hexagonal La2O3, Cr_La center, charge +1, spin 1, about C3v symmetry, nucleus: Cr with 4 O at 1.77 to 1.82 Å, part of the defect and with the most spin by DD-PBE0 on HSE06 geometries (remark: not checked against measurements) -> CQ(⁵³Cr) -0.34 MHz